We ran HSE06 on r2SCAN+rVV10 geometries on polar orthorhombic (Pca21) ZrO2 with Sr on 3.12% of the cation sites and compensating vacancies on 1.56% of the O sites ((111) film at +2% biaxial strain, one quasi-random Zr31SrO63 cell, uniform polarization reversal with oxygen crossing the cation planes, through Pbcm) (remark: not checked against measurements) and found that its ferroelectric switching barrier is 166.3 meV per formula unit.
We ran DD-PBE0 + transition-state theory with r2SCAN prefactors on oxygen vacancy, low-density amorphous InGaZnO₄, 5.24 g/cc (mean over samples) (remark: a learned potential made the glass; not checked against measurements) and found that its log10 D (cm²/s) at 100 °C, EF at the CBM, with trapping in charge state 0 is -37.1, its log10 D (cm²/s) at 200 °C, EF at the CBM, with trapping in charge state 0 is -29.2, its log10 D (cm²/s) at 300 °C, EF at the CBM, with trapping in charge state 0 is -24.1 and its log10 D (cm²/s) at 400 °C, EF at the CBM, with trapping in charge state 0 is -20.5.
When SiH₃OCH(CH₃)₂* → CH₃CH(CH₃)O* + SiH₃* on Si-terminated C54-TiSi₂(111) is calculated with rev-vdW-DF2 (remark: a lower path, on which other bonds change too, may exist; the barrier may be too low, as DFT didn't follow the whole path; DFT didn't follow the whole path), the dTS(O-Si), breaking bond is 2.36 Å, the magnitude of the imaginary vibrational wavenumber at the saddle point, slab kept rigid is 104 1/cm, the net adsorbate charge at the transition state from Bader analysis is -1.07 e and the zero-point energy correction to the forward activation energy is -0.05 eV.
When a single I_Si defect 0.4 Å beneath the Si-terminated ZrSi₂(021) surface (axes c < a < b, I relaxes off the site) is calculated with r2SCAN+rVV10 on rescaled rev-vdW-DF2 geometries (remark: the same calculation in rev-vdW-DF2 missed its lab check on pure metals), the substitution energy of I for Si (I referenced to gas-phase HI minus ½ H₂, Si to solid Si) is -1.74 eV and the segregation energy E_seg with respect to the same type of site at a depth of 5.3 Å (negative if this site is favoured) is -3.86 eV.
When EtSH adsorbed on amorphous Al2O3 with 7.2 F per nm² (coverage 0.90 per nm², intact) is calculated with r2SCAN+rVV10 (remark: not checked against measurements; one small patch, and a learned potential made the glass; the surface is metastable, as it has a lower form; a bond of the surface opens), the adsorption energy E_ads (negative = exothermic) is -1.28 eV.
We ran optB88-vdW//rev-vdW-DF2 on the reaction Ir(C2H4)2(acac)(g) + 35/4 O2(g) → Ir(s) + 7 CO2(g) + 2 CO(g) + 4 H2(g) + 7/2 H2O(g) (acac: acetylacetonate) (remark: this method missed its lab check, putting depositions too far uphill) and found that its ΔE_elec of reaction is -33.61 eV, its ΔG at 200 °C with each gas at 1 bar is -38.40 eV, its ΔG at 300 °C with each gas at 1 bar is -39.26 eV and its ΔG at 400 °C with each gas at 1 bar is -40.12 eV.
We ran PBEsol on rescaled r2SCAN geometries on the O-O pair (interstitial O) in CuAl2 in I4/mcm (θ phase structure, 96-site supercell, 4.83 Å apart, sharing no host neighbours, each O beside 4 Al) (remark: not checked against measurements) and found that its Eb (positive if bound) is -0.040 eV.
We ran r2SCAN+rVV10 on the removal of one surface atom as SiF(g) on OH/H-terminated Si(100)-(2×1), one OH and one H per dimer with the OH all on one side of the row, with 3.4 OH per nm² replaced by F (1.18 nm² cell) (remark: not checked against measurements; an upper bound) and found that its energy required for removal at the least strongly held site found, any ligands being taken from the surface is 6.25 eV.
When the reaction TiCp(NH)Cl2* → TiCpNCl2* + H* on N/Ti-terminated TiN(100) is calculated with harmonic transition-state theory on rev-vdW-DF2 (remark: this method missed its lab check on barriers), the lg(k_fwd/s⁻¹) at 200 °C is 2.9, the lg(k_fwd/s⁻¹) at 300 °C is 4.6, the lg(k_fwd/s⁻¹) at 400 °C is 5.8 and the log10 of the reverse rate constant in s⁻¹ at 300 °C, per site at unit coverages is 9.0.
We ran PBE0-D3(BJ)//ωB97X-D3(BJ) on the gas-phase bond fission of MoBr(CO)₃ yielding Mo(CO)₃ + Br (remark: not checked against measurements) and found that its bond dissociation energy (BDE) at 0 K is 3.05 eV.
When copper in Fm-3m, no. 225 (in hydrostatic tension) is calculated with r2SCAN meta-GGA, the lowest phonon frequency on a small supercell's q-grid at mean linear strain ε = 12% (zone-centre acoustic modes omitted, negative for an unstable mode) is 1.34 THz.
We ran PBEsol ΔSCF on HSE06 geometries on an O atom (bonded to 2 Si at 1.70 to 1.72 Å and 1 Hf at 2.47 Å; 0.2 Å into the amorphous HfSiO4 from the interface) in a stack of HfSiO₄-on-silicon system with (001) substrate orientation (remark: atoms' shifts narrowly missed their lab check; one small model of the interface) and found that its O 1s chemical shift from the average binding energy in the bulk-like region of the amorphous HfSiO₄ is 0.60 eV, its O 1s XPS shift (initial-state part, referenced to the average peak position inside the amorphous HfSiO₄ film) is 1.30 eV and its screening contribution to the O 1s binding energy shift relative to the average in the amorphous HfSiO₄ interior is -0.70 eV.
When the reaction HCOOH* + Cl* → HCOO* + HCl* on Mo(110) is calculated with harmonic transition-state theory on rev-vdW-DF2 (remark: this method missed its lab check on barriers), the log10 of the forward rate constant in s⁻¹ at 200 °C, per site at unit coverages is -0.3, the log10 of the forward rate constant in s⁻¹ at 300 °C, per site at unit coverages is 2.1, the log10 of the forward rate constant in s⁻¹ at 400 °C, per site at unit coverages is 3.8 and the log10 of the reverse rate constant in s⁻¹ at 300 °C, per site at unit coverages is 11.4.
When the gas-phase reaction e + SnHF₂ → SnF₂ + H⁺ + 2e is calculated with ωB97M-V//ωB97X-D3(BJ) (remark: not checked against measurements), the thermochemical threshold at 0 K is 14.26 eV.
When the etch step (*O)2(*S)SiF + HF(g) + H2O(g) → (*O)(*S)SiF2 + *OH + H2O(g) (HF breaking the Si-O back bond, with H2O as the proton's relay; S in place of one of the site's O neighbours) on α-cristobalite SiO2(101) with 4.9 single silanols per nm² (1.63 nm² cell) is calculated with ωB97M-V//r2SCAN+rVV10 with a CCSD(T) cluster correction (remark: r2SCAN+rVV10 missed its lab check on barriers), the barrier height measured from the adsorbed state is 1.28 eV, the energy of the TS referenced to the separated reactants is 0.22 eV and the energy barrier of the back reaction from the adsorbed products is 0.42 eV.
We ran a collision-limit estimate on CCSD(T)//PBE0-D3(BJ) on the gas-phase reaction AlMe2Cl(NH3) → AlMe2Cl + NH3 (remark: not checked against measurements) and found that its log10 of an upper bound on the high-pressure rate constant in s⁻¹ at 200 °C is 4.9, its log10 of an upper bound on the high-pressure rate constant in s⁻¹ at 300 °C is 7.0 and its log10 of an upper bound on the high-pressure rate constant in s⁻¹ at 400 °C is 8.5.
We ran DD-PBE0 on HSE06 geometries on Al at the Hf position in HZO in Pc, no. 7 (polar orthorhombic phase, Hf and Zr in alternate (001) planes, charge +1, spin 1, about C1 symmetry, nucleus: Hf with 7 O at 2.02 to 2.23 Å, 3.73 Å from the atom with the most spin) (remark: a lower, rearranged state exists; the isotropic part lacks core polarization) and found that its ¹⁷⁷Hf Fermi contact hyperfine interaction is -12.2 MHz and its axial part (A∥ − A_iso)/2 of the ¹⁷⁷Hf hyperfine tensor is -0.29 MHz.
When polar orthorhombic (Pca21) ZrO2 with Gd on 6.25% of the cation sites and compensating vacancies on 1.56% of the O sites ((111) film at -2% biaxial strain, one quasi-random Zr30Gd2O63 cell, uniform polarization reversal with oxygen crossing the cation planes, through Pbcm) is calculated with r2SCAN+rVV10 (remark: the polar phase is strongly distorted), the average anion displacement relative to the cations is 0.804 Å and the Z* of an anion averaged over its travel is -1.99 e.
When Ag at the coincidence interface of Mo(001) with TiN(001) (one solute atom per 0.79 nm², matched at 8:9 surface cells, rotated by 45°, TiN strained by -0.7% and -0.7%) is calculated with r2SCAN meta-GGA (remark: not checked against measurements; an idealized interface, with no sites tried inside the TiN), the solute free-surface segregation energy, Mo fracture surface vs bulk Mo substitutional site (negative if favourable) is -2.49 eV.
When interstitial Ag in m-hafnium oxide (net spin 1 μB at charge 0 and 0 μB at charge -1) is calculated with DD-r2SCAN (remark: one charge is never the lowest (negative U)), the acceptor ionization energy (0/−) is 5.14 eV and the (0/−) thermodynamic transition level below the conduction band edge is 1.44 eV.
When Sm-doped polar orthorhombic Hf₀.₅Zr₀.₅O₂ (Pca2₁) with Sm on 18.8% of cation sites and charge-compensating vacancies on 4.69% of O sites (stress-free, one quasi-random Hf13Zr13Sm6O61 cell) is calculated with DFT (PBEsol) (remark: not checked against measurements; the polar phase is strongly distorted; a more distorted form of the stress-free polar phase is lower), the a-axis lattice constant is 5.255 Å, the unit-cell dimension along the b axis is 5.143 Å and the lattice parameter c is 5.154 Å.
We ran r2SCAN meta-GGA on an unsupported (111) film with a thickness of 4.98 nm, made of silver in Fm-3m, no. 225 (21 atomic layers, 300 K, current along [10-1], by projection on atomic spheres) and found that its relative contribution of atomic layer 1 from the top to the ballistic conductance is 4.7 %, its relative contribution of atomic layer 2 from the top to the ballistic conductance is 4.7 %, its relative contribution of atomic layer 3 from the top to the ballistic conductance is 4.7 %, its relative contribution of atomic layer 4 from the top to the ballistic conductance is 4.8 %, its relative contribution of atomic layer 5 from the top to the ballistic conductance is 4.8 % and its relative contribution of atomic layer 6 from the top to the ballistic conductance is 4.8 %.
When 28.6 O atoms/nm² at the interface between CsCl-type RuAl(110) and CsCl-type RuAl(110) (listed from the bottom up, close-packed rows parallel) is calculated with LDA + Landauer transport (remark: the same calculation in r2SCAN missed its lab check on sharp joins of pure metals; an idealized interface; tunneling, so only an order of magnitude; its magnetic state is unsure; a lower structure may exist), the resistance–area product (RA) is 178 fΩ m², the electron reflection coefficient R (mean) is 99.6 % and the area-normalised Landauer conductance, G/A is 0.005591 ×10¹⁵ S/m².
When N-doped puckered GeSe monolayer, N on the Se sublattice, free-standing is calculated with dielectric-dependent range-separated hybrid r2SCAN (remark: such values missed their lab check), the (+/0) thermodynamic transition level above the valence band edge is 0.20 eV, the donor ionization energy (+/0) is 2.45 eV, the charge-state transition energy E(+1/0) on the absolute vacuum scale is -5.31 eV, the acceptor ionization energy (0/−) is 0.89 eV, the (0/−) thermodynamic transition level below the conduction band edge is 1.76 eV and the charge-state transition energy E(0/-1) on the absolute vacuum scale is -4.62 eV.
When Hf-doped SrTiO₃ perovskite (1 Hf replacing Ti per 4 f.u.) (stress-free) is calculated with r2SCAN+rVV10 (remark: not checked against measurements), the ΔEf w.r.t. 0.75 SrTiO₃ + 0.25 SrHfO₃ (both perovskite) is 51.5 meV per formula unit.
We ran r2SCAN ΔSCF on P on Ge's site next to interstitial H in zinc-blende SiGe in F-43m (an ordered alloy, charge 0, atom: Si with 1 H at 1.53 Å, 3 Ge at 2.37 Å and 1 P at 3.05 Å, 1.5 Å from the defect) (remark: such values missed their lab check; one k-point can split like atoms by about 0.3 eV; the frozen core may make Si's shifts 10 to 20% too large; it gave Si-H's shift the wrong sign) and found that its Si 2p binding energy shift with respect to the pristine bulk is -0.21 eV.
We ran r2SCAN+rVV10 on the reaction O-H* + Hf(OtBu)4 → O-Hf(OtBu)3* + tBuOH (Hf(OtBu)4 = tetrakis(tert-butoxo)hafnium) on Cu₂O(100) with a bridging OH density of 5.6 nm⁻², as a model of the native oxide on Cu (1.43 nm² cell) (remark: crowded by its periodic images) and found that its QTAIM charge of the reacting H atom at the transition state is 0.62 e and its QTAIM charge of the reacting Hf atom at the transition state is 2.68 e.
When Ti_6/h-BN monolayer (lowest form found, unreacted with the surface) is calculated with r2SCAN+rVV10 (remark: this method missed its lab check), the Eb = [n E_adatom/slab − E_cluster/slab − (n − 1) E_slab]/n is 1.85 eV, the E_detach (one atom to an isolated adatom) is 2.37 eV, the E_f/atom, referenced to the bulk metal is 2.19 eV, the Eb/n relative to isolated gas-phase atoms (positive = bound) is 2.68 eV, the energy to split into supported clusters of 4 and 2 atoms is 3.66 eV and the energy to split into supported clusters of 3 and 3 atoms is 2.99 eV.
When the reaction Si-O + HF → Si-F + H-O of one molecule with one Si-O bond in porous organosilicate glass (SiCOH) with a CH3:Si ratio of 2:3 (Si₂₇C₁₈O₄₅H₅₄ model) (at one 1.62 Å bond picked as typical, with the attacked Si bonded to 3 O and 1 C, and the leaving O to 2 Si at an angle of 139° to the bond) is calculated with r2SCAN+rVV10 (remark: this method missed its lab check on reaction energies; the glass is a bond-switching model), the free energy change of the reaction at 25 °C with every gaseous species at 1 bar is 0.14 eV, the free energy change of the reaction at 400 °C with every gaseous species at 1 bar is 0.67 eV and the free energy change of the reaction at 900 °C with every gaseous species at 1 bar is 1.35 eV.
When the gas-phase dissociation LaCl3(C2H4) → LaCl2(C2H4) + Cl is calculated with CCSD(T)//ωB97X-D3(BJ) (remark: not checked against measurements), the bond dissociation energy (BDE) at 0 K is 4.83 eV.
When CH₃C(CH₃)N adsorbed on the nitrogen-terminated (10-11) face of epsilon-phase TaN is calculated with optB88-vdW//rev-vdW-DF2 (remark: the same calculation in rev-vdW-DF2 missed its lab check), the formation energy (gas-phase references: CH₄, NH₃, H₂) is 0.57 eV.
We ran r2SCAN+rVV10 on the etch step (*N)2(*NH)SiBr + HF(g) → (*N)2SiBrF···*NH2 (HF adding across the Si-N back bond (to *NH)) on β-Si₃N₄(0001) with NH₂ and NH coverages of 6.0 and 6.0 nm⁻² (1.50 nm² cell) (remark: not checked against measurements) and found that its initial-state adsorption energy Ead (negative for binding) is -0.74 eV.